When a 3-atom Al cluster on Rh(111) (lowest form found, unreacted with the surface) is calculated with RPBE (remark: the same calculation in r2SCAN+rVV10 missed its lab check), the cluster binding energy per atom vs. separated adatoms on the surface (positive = bound) is 0.16 eV, the binding energy of one atom to the rest of the adsorbed cluster, relative to an isolated adatom (positive if bound) is 0.39 eV, the excess energy per atom relative to the bulk metal is -0.96 eV and the cohesive energy per atom of the adsorbed cluster, including its bonding to the surface, vs. free atoms (positive = bound) is 4.11 eV. We ran r2SCAN+rVV10 on the ligand transfer Cl* + Sn(acac)2 → acac* + SnCl(acac), which hands acac to a top Hf atom (originally bonded to 4 O and 3 Cl) on Cl-covered monoclinic HfO$_2$($\bar{1}$11), 9.2 Cl atoms/nm² (1.31 nm² cell) (remark: includes the strain of a crowded layer; the saddle may be that of another motion) and found that its zero-point energy contribution to the activation energy from the adsorbed state is -0.01 eV and its difference in zero-point vibrational energy between the transition state and the separated reactants is -0.01 eV.